Computed values

With PBEsol on HSE06 geometries, we obtain for a defect pair of a silicon antisite on the carbon site and an arsenic atom occupying a silicon lattice site in 4H-SiC (4H polytype, charge 0, spin 1/2, on the hexagonal site of C and the quasi-cubic site of Si, about Cs symmetry, nucleus: C with 4 Si at 1.88 to 1.89 Å, 5.25 Å from the atom with the most spin) (remark: this charge is never the stable one) an A_iso(¹³C) of 14.4 MHz, an axial component b of the carbon-13 hyperfine tensor (A∥ = a + 2b) of 0.16 MHz and a net unpaired spin inside the atomic Voronoi polyhedron of 0.003 electrons.

Calculations on OH⁻-induced splitting of SiF3-NHSi(CH3)3 (SiCN model cluster) at its Si–N bond under aqueous conditions (3 further explicit waters, etchant at 1 mol/L, an alternative to the lowest path found, associative path) with ωB97M-V/C-PCM//B3LYP-D4 (remark: this method missed its lab check; ωB97M-V's Si-N barriers are far below those from measured etch rates) yield a Gibbs free energy barrier at 25 °C (largest rise from the reactants or any preceding minimum) of 66.1 kJ mol⁻¹.

Calculations on a substitutional nitrogen impurity (N_O) in an amorphous oxide of Ga and Zn in the atomic ratio 1:2 (at an O site originally bonded to Ga at 1.77 Å, Zn at 1.90 Å, Zn at 1.96 Å) with DD-PBE0 (remark: a learned potential made the glass; not checked against measurements, and a related check on crystals missed; a single hole may be bound too weakly; one site in one model) yield a transition level ε(0/1+) measured down from the CBM of 1.47 eV, a transition level ε(1-/0) measured down from the CBM of 1.24 eV, a transition level ε(0/1+) measured from the VBM of 2.51 eV and a transition level ε(1-/0) measured from the VBM of 2.75 eV.

Calculations on an H atom (neighbours Zn at 1.73 Å (which has 3 O), In at 2.11 Å (6 O), In at 2.24 Å (4 O); nearest O at 2.51 and 2.61 Å) at interstitial H (charge -1; as H on metal; nearest metals Zn at 1.7 Å, In at 2.1 Å, In at 2.2 Å, In at 3.0 Å and In at 3.0 Å) in amorphous InZnO_x (In/Zn = 2/1) with HSE06 on r2SCAN geometries (remark: such values missed their lab check, which had only other elements; a learned potential made the glass; usually not the lowest form at this charge) yield a ²H quadrupole coupling constant C_Q of 0.029 MHz and an EFG asymmetry parameter η of 0.74.

With transition-state theory on HSE06-D3(BJ)//r2SCAN+rVV10, we obtain for the reaction O-H* + GaCl3 → O-GaCl2* + HCl (first ligand exchange) on α-cristobalite SiO2(101) surface with 4.9 single silanol groups/nm² (1.63 nm² cell) (remark: r2SCAN+rVV10 missed its lab check on barriers) a log10(r/s⁻¹) per free site from the gas at 1 Torr and 400 °C of 4.2, a base-10 logarithm of the forward reaction rate constant (s⁻¹) from the adsorbed complex at 100 °C of 2.3, a base-10 logarithm of the forward reaction rate constant (s⁻¹) from the adsorbed complex at 200 °C of 4.4, a base-10 logarithm of the forward reaction rate constant (s⁻¹) from the adsorbed complex at 300 °C of 5.8 and a base-10 logarithm of the forward reaction rate constant (s⁻¹) from the adsorbed complex at 400 °C of 6.8.

Calculations on a Zn atom (bonded to 5 O; to 6 O without the defect; 2.29 Å from the defect) at an O vacancy with one H 2.9 Å away (charge -1; as H on metal; the missing O was bonded to 4 Zn; the metals nearest to the vacant site are Zn at 1.5 Å, Zn at 1.6 Å, Zn at 1.8 Å, Zn at 2.3 Å and Zn at 3.2 Å) in amorphous InZnO_x (In/Zn = 1/2) with DFT (r2SCAN) (remark: such values missed their lab check; a learned potential made the glass; it may ionize in a larger cell; metals trap two of the electrons, and in HSE06 such forms are almost never as stable as charge +1) yield a C_Q(⁶⁷Zn) of -20.2 MHz and an EFG asymmetry parameter η of 0.73.

With HSE06 on r2SCAN geometries, we obtain for a Zn atom (bonded to 6 O at 1.96 to 2.47 Å) in amorphous GaZnO_x (Ga/Zn = 2/1) (defect-free, quenched sample 5) (remark: such values missed their lab check; a learned potential made the glass) a C_Q(⁶⁷Zn) of -23.4 MHz.

With HISS, we obtain for a V_O filled by one H in amorphous In-Nb-O, In:Nb = 5:1 (remark: a learned potential made the glass; not checked against measurements; single trapped electrons weren't searched, and may be lower in hybrids; some of its traps are shallow in r2SCAN, and may ionise in a larger cell) a site-to-site variation (standard deviation) of the +1/-1 defect level of 0.30 eV and a standard deviation of the (+1/-1) charge transition level over sites, after any downhill hop in each charge state of 0.21 eV.

Calculations on an ordered alloy with B substituting for 1 of 8 Ga atoms in GaN (No. 186) (wurtzite structure, neutral Ga7BN8 cell of symmetry P3m1, in tension along [0001], other stresses relaxed) with DFT (r2SCAN) yield a true stress at 8.4% tensile strain of 25.5 GPa, a true stress at 8.8% tensile strain of 24.2 GPa and a true stress at 10% tensile strain of 20.6 GPa.

With DLPNO-CCSD(T)/CBS//B3LYP-D4 plus ωB97M-V/SMD solvation, we obtain for Si–N bond cleavage in the silicon nitride cluster model Si(NH2)F2-NHSiH3 by two HF molecules in aqueous solution (3 further explicit waters, etchant at 1 mol/L, its parts already together, associative path) (remark: this method missed its lab check; the change with temperature is unreliable; probably overstates the barrier, as another protonated group would leave first; rough, as its top isn't a saddle; ωB97M-V's Si-N barriers are far below those from measured etch rates) a log10 of the pseudo-first-order Eyring rate constant per bond in s⁻¹ at 80 °C and 1 mol/L preassociated etchant of 5.6.

With PBE0-D3(BJ)//ωB97X-D3(BJ), we obtain for the pre-reaction complex of the gas-phase protolysis BBr3 + (CH3)3CNH2 → BBr2NHC(CH3)3 + HBr (singlet) (remark: not checked against measurements) a H − H(separated reactants) at 298 K of -125.1 kJ mol⁻¹.

Calculations on F added to a threefold-coordinated C atom (bonded to three Si) near the interface of SiO2 with the polar surfaces of 4H-SiC (model 3) (0.9 Å into the 4H-SiC from interface 2, the C face, (000-1), of 4H-SiC against SiO2) with hybrid DFT (HSE06) (remark: one site in one model; the site was built around H, so may be tight; a lower structure may be missing; not checked against measurements) yield a passivation energy (negative if exothermic) relative to molecular F2, for EF at the 4H-SiC mid-gap of -2.78 eV and a HF-based passivation reaction energy with 1/2 H2 by-product (negative if exothermic), Fermi energy at mid-gap of 4H-SiC of 0.12 eV.

Calculations on the O atom (of those within 4 Å) whose 1s level changes most at an O vacancy (charge +2) in a-InGaZnO4 model prepared by cooling at 270 K/ps with r2SCAN with half a core hole (remark: such values missed their lab check; a learned potential made the glass; some sites aren't minima in HSE06; some sites include a lasting rearrangement of the glass) yield an O K-edge XANES onset at 0.25 Mb (mean of the 6 sites with 1 In and 2 Ga nearest neighbours, broadened by 1 eV, energy scale aligned to the measured ZnO peak) of 532.31 eV, a mean O K-edge absorption onset over the 5 sites bonded to 1 In, 1 Ga and 2 Zn (cross-section threshold 0.25 Mb, 1 eV broadening, calibrated to the measured ZnO peak) of 531.97 eV, a centroid of the O K-edge X-ray absorption spectrum between 528 and 548 eV, broadened by 1 eV, aligned to the experimental peak of ZnO and averaged over 34 sites of 538.75 eV, a center of gravity of the O K-edge absorption spectrum between 528 and 548 eV (broadened by 1 eV, calibrated against the measured peak of ZnO, lowest of 34 sites) of 538.27 eV, a spectral centre of mass of the O K-edge absorption (528 to 548 eV, 1 eV smearing, calibrated using the measured peak of ZnO, maximum among 34 sites) of 539.33 eV and a dispersion (1 s.d.) of oxygen K-edge X-ray absorption centroids across 34 sites of 0.25 eV.

With transition-state theory on r2SCAN+rVV10, we obtain for the reaction Si-O + HBr → Si-Br + H-O of one molecule with one Si-O bond in a-La2Si2O7 (at one 1.66 Å bond picked for a low transition state, with the attacked Si bonded to 4 O, and the leaving O to 2 Si at an angle of 123° to the bond) (remark: not checked against measurements; a learned potential made the glass; other bonds change too; may be several orders of magnitude too high; the search is unsure in glasses with a metal; the highest of 2 saddles; the molecule is no longer intact at the start; rough, as the saddle's unstable mode wasn't resolved; no tunnelling or back reaction) a log10 of the reaction rate constant k in s⁻¹ at 25 °C, starting from the molecular precursor state beside the bond of 4.6.

With r2SCAN molecular dynamics, we obtain for the recoil ejection of AlO from the surface of O/Al(110) at a coverage of 4.4 atoms/nm² (kick along the outward normal to the group AlO as a whole with ligands that it shared with its neighbours, which has 1 Al-Al, 3 Al-O and 1 O-Al bonds to the surface and whose Al lies 0.94 Å below the highest atom, 0.90 nm² cell at 0 K, one trajectory after a recoil of 11.85 eV, the departing fragment being the kicked atoms with any ligands that hung on them, less any that have broken away) a retarding force on the leaving fragment at 108.25 fs of 1.64 eV/Å, a retarding force on the leaving fragment at 178.38 fs of -4.97 eV/Å, a retarding force on the leaving fragment at 206.05 fs of 1.84 eV/Å, a retarding force on the leaving fragment at 235.59 fs of -6.24 eV/Å and a retarding force on the leaving fragment at 259.22 fs of 3.51 eV/Å.

Calculations on a defect pair of a tin substitutional and a nitrogen substitutional in Ge-I (at the measured lattice, charge +1, C3v symmetry) with DFT-PBEsol yield an average N–Ge bond length (3 bonds of the defect N, 64-site supercell, single k-point) of 2.097 Å.

With DFT-PBEsol, we obtain for interstitial B in wurtzite BeO (P63mc) (charge +3) a B-O bond length (2 nearest O atoms) of 1.48 Å, a spring constant along the B–O axis for each of the 2 nearest O atoms of 10.7 eV/Å², a separation between boron and its 3rd closest neighbouring oxygen atom of 1.52 Å, a B–O bond-stretching force constant k (3rd closest O atom) of 6.8 eV/Å², an interatomic distance r(B–O) to the 4th closest O atom of 1.55 Å and a B–O stretching force constant for the 4th nearest O atom of 4.5 eV/Å².

With LAK on r2SCAN geometries, we obtain for an O atom (bonded to 3 In; 2.68 Å from the defect) at an O vacancy holding two H (charge 0; as two H on metals; the missing O was bonded to 4 In; nearest metals In at 2.1 Å, In at 2.2 Å, In at 2.4 Å, In at 2.9 Å and In at 3.9 Å) in amorphous In2O3 (remark: such values missed their lab check; a learned potential made the glass) a ¹⁷O quadrupole coupling C_Q (eQV_zz/h) of 4.91 MHz.

With rev-vdW-DF2, we obtain for a single sulfur adatom on the clean (001) face of tetragonal W2N isostructural with β-Mo2N (remark: the surface is metastable, as it has a lower form) a shortest adatom–W bond length at the saddle point of the hop with the lowest activation energy of 2.19 Å, an adatom height at the transition state of the easiest hop, relative to the clean surface's outermost atom of 2.13 Å, an atoms-in-molecules (AIM) charge at the saddle point of the minimum-barrier hop of -0.66 e and an absolute Hirshfeld spin moment of the adatom at the saddle point of the easiest hop of 0.00 μ_B.

Calculations on a substitutional fluorine impurity (F_O) in an amorphous oxide of In and Zn in the atomic ratio 1:1 (mean over sites) with hybrid DFT (HSE06) (remark: a learned potential made the glass; not checked against measurements; a lower hop is often missed; one hop doesn't show how mobile it is; the sites that gave a value needn't be typical) yield a lowest barrier to a single site-to-site hop of F, q = +1 of 1.75 eV.

Calculations on the reaction C2H5* + H* → C2H6(g) (recombinative desorption) at two bonded surface atoms (In-C2H5 and Sb-H) on otherwise clean InSb(110) surface (1.80 nm² cell) with r2SCAN+rVV10 (remark: this method missed its lab check on barriers) yield a reaction barrier of 1.22 eV and an activation energy of the reverse reaction starting from the adsorbed products of 2.19 eV.

With r2SCAN ΔSCF on r2SCAN+rVV10 geometries, we obtain for a C atom (in C4H13AlNO; bonded to 3 H and C) of the adsorbed product of the step O-AlH2(NEtMe2)* + H2O → O-AlH(OH)(NEtMe2)* + H2 (earlier: AlH3(NEtMe2) binds at O-H and loses H as H2) on hydroxylated alpha-phase Al2O3 (0001) with 15.3 × 10¹⁴ bridging OH groups per cm² (coverage 0.73 per nm²) (remark: its lab check passed, but had no case like this; the product may have lower forms) a binding energy Eb of the carbon 1s level with respect to the vacuum level of the surface without adsorbates (calibrated to one measured line) of 289.14 eV.

Calculations on a Ga atom (neighbours O at 1.82, 1.82, 1.83 and 1.93 Å; nearest metal Zn at 3.04 Å; 2.48 Å from the defect) at interstitial H (charge +1; as a hydroxyl; nearest metals Ga at 2.5 Å, Zn at 2.6 Å, Zn at 2.9 Å, Zn at 2.9 Å and Zn at 3.0 Å) in amorphous GaZnO_x (Ga/Zn = 1/5) with HSE06 ΔSCF on r2SCAN geometries (remark: not checked against measurements; a learned potential made the glass; without the cell's charged background, about 0.2 eV higher per unit of positive charge) yield a Ga 2p BE shift vs. mean Ga BE of the defect-free film of 0.68 eV.

With HISS, we obtain for a Ga vacancy with added 2 H near the interface of pseudomorphic Al0.25Ga0.75N on GaN(0001) (4.2 Å into the Al0.25Ga0.75N from interface 1, the Ga face, (0001), of GaN against Al0.25Ga0.75N) (remark: one site in one model; a broken-symmetry spin state; the same calculation in HSE06 missed its lab check) a (+1/0) charge transition level above the VBM of GaN of 1.10 eV.

Calculations on a defect pair of a germanium vacancy and a phosphorus atom occupying a silicon lattice site in zinc-blende SiGe (an ordered alloy, net spin 0 μB at charge -1 and 1 μB at charge -2) with HISS (remark: the same atoms are lower as another defect; this method missed its lab check) yield a transition level ε(2-/1-) measured from the VBM of 1.25 eV and a transition level ε(2-/1-) measured down from the CBM of 0.10 eV.

With hybrid DFT (HSE06), we obtain for a defect pair of a gallium atom occupying a hafnium lattice site and an aluminum atom occupying a hafnium lattice site in HfZrO4 (No. 7) (polar orthorhombic phase, Hf and Zr in alternate (001) planes, charge -1, spin 1/2, about C1 symmetry, nucleus: Zr with 7 O at 2.02 to 2.31 Å, 2.22 Å from the atom with the most spin) (remark: this charge is never the stable one; the sign means little, as η is near 1) an e²qQ/h (⁹¹Zr) of -33.9 MHz and an EFG asymmetry parameter η of 0.90.

With hybrid DFT (HSE06), we obtain for Ge on Al's site next to Si on Al's site in wurtzite AlN (P63mc) (charge +1, spin 1/2, about Cs symmetry, nucleus: Al with 4 N at 1.88 to 1.90 Å, 6.21 Å from the atom with the most spin, mean of 2 alike) (remark: this charge is never the stable one) a ²⁷Al quadrupolar coupling constant of 1.87 MHz, an EFG asymmetry parameter η of 0.14, a net unpaired spin inside the atomic Voronoi polyhedron of 0.002 electrons and a spin-up minus spin-down s occupation in the atom's PAW sphere of 0.001 electrons.

With r2SCAN on r2SCAN+rVV10 geometries, we obtain for the adsorbed product of the step NMe2* → NMe* + CH3* (earlier: NMe2 is adsorbed alone) on clean Rh(111) (coverage 1.01 per nm²) (remark: the product may have lower forms) a post-adsorption work function φ of 4.32 eV.

Calculations on the aqueous cleavage of the Sn-O bond of Sn(OH)3-OSn(OH)3 (a cluster model of SnO2) by HF2⁻ (6 further explicit waters, etchant at 1 mol/L, a path on which the metal first binds the new group) with ωB97M-V/C-PCM//B3LYP-D4 (remark: this method missed its lab check; includes the metal's uptake of water; the metal may hold too few waters; forms with a further bridge, which can be much lower, were left out) yield a ΔG(separated reactants → Int3, 25 °C) with the bond unbroken and a new metal-bound group other than H₂O of -130.5 kJ mol⁻¹ and a Gibbs free energy of the product complex relative to the separated reactants at 25 °C of -167.6 kJ mol⁻¹.

Calculations on an O atom (bonded to 3 In and 1 Ga; 3.97 Å from the defect) at an O vacancy holding two H (charge 0; as two H on metals; the missing O was bonded to 2 In and 1 Ga; nearest metals Ga at 1.9 Å, In at 2.0 Å, In at 2.1 Å, In at 3.4 Å and In at 3.8 Å) in amorphous InGaO_x (In/Ga = 2/1) with HSE06 on r2SCAN geometries (remark: such values missed their lab check; a learned potential made the glass; the structure isn't a minimum in HSE06; includes a lasting rearrangement of the glass) yield a ¹⁷O quadrupole coupling C_Q (eQV_zz/h) of 2.66 MHz.

Calculations on S on O's site near the interface of amorphous HfO2 on monolayer MoS2 (1.4 Å into the amorphous HfO2 from interface 2, at a site bonded to 3 Hf) with HISS (remark: one site in one model; includes a wider rearrangement of the stack; the same calculation in HSE06 missed its lab check) yield an Et − EV (+2/0, ML MoS2) of 1.89 eV.

Calculations on a bismuth atom occupying a gallium lattice site in beta-Ga2O3 (on the Ga site with 6 O neighbours at a mean 2.00 Å, net spin 0 μB at charge +2 and 1 μB at charge +1) with hybrid DFT (HSE06) (remark: such values missed their lab check) yield a spectral width of the emission at T = 0 K (e⁻ capture, initial q = +2) of 0.59 eV.